SrBr2 (strontium dibromide) (space group P-3m1, trigonal) by r2SCAN+U ΔSCF, scaled to measurement -> estimated E_abs (Eu²⁺, lowest 4f→5d) 3.06 eV
KTh4As5 (space group R-3m, rhombohedral) by r2SCAN meta-GGA -> average volume per atom 29 Å^3/atom
PaAl4 (space group Imma, orthorhombic) by BEEF-vdW -> average volume per atom 19 Å^3/atom
Ag2ZnI4 (silver zinc iodide) (space group I-4, tetragonal) by r2SCAN meta-GGA -> ΔEf -0.5 eV atom⁻¹
Pb5O4I2 (space group C2/m, monoclinic) by DD-r2SCANH with spin-orbit coupling -> DD-r2SCANH minimum direct gap minus fundamental gap 0.51 eV
LaCu2Ge2 (103) (space group I4/mmm, tetragonal) by r2SCAN+rVV10 -> vacuum work function 4.0 eV
Ca2AgSi2 (010) (space group Cmcm, orthorhombic) by r2SCAN meta-GGA -> specific surface energy 0.5 J m⁻²
Pr2FeAl4Si2 (space group I4/mmm, tetragonal) by r2SCAN meta-GGA -> average volume per atom 20 Å^3/atom